As vacancy close to the interface between Al2O3 and the cation-terminated (001) surface of In0.5Ga0.5As, cation-terminated In0.5Ga0.5As(001)/Al2O3, lower face, interface 2, 1.9 Å inside the In0.5Ga0.5As, 2 Ga + 2 In site coordination / TASK (remark: one site in one model; one charge is only metastable; the defect moves or rebonds away from this site; includes a wider rearrangement of the stack; the same calculation in HSE06 missed its lab check) / (-1/-3) charge transition level above the VBM of In0.5Ga0.5As: 1.17 eV
reactant-side complex (gas-phase protolysis, RhCl(CO)2 + HCOOH → Rh(HCOO)(CO)2 + HCl), multiplicity = 1 / PW6B95-D3(BJ)//ωB97X-D3(BJ) (remark: not checked against measurements) / enthalpy minus the summed enthalpies of the isolated reactants, all at 298 K: -127.5 kJ/mol
an extra Mo atom in amorphous Ta2O5, charge +5, mean over cells / HSE06 on r²SCAN geometries (remark: not checked against measurements; a learned potential made the glass; a saddle is unconfirmed; a lower path may be missing) / energy barrier to migrate 10 Å from the most stable site: 4.07 eV
alpha-quartz SiO2 (space group P3221, No. 154), migration of the Au interstitial, path: the lowest for long-range travel along one line, charge +1 / r2SCAN (remark: a rival form or path lies close; not checked against measurements) / lowest principal value of the elastic dipole difference, saddle point minus orientation-averaged ground state (positive = expansive): -2.8 eV / intermediate principal value of the saddle-point elastic dipole tensor relative to the orientation-averaged ground state (positive = expansive): 1.1 eV / largest principal value of the saddle-point elastic dipole tensor relative to the orientationally averaged ground-state dipole tensor (positive for lattice expansion): 5.4 eV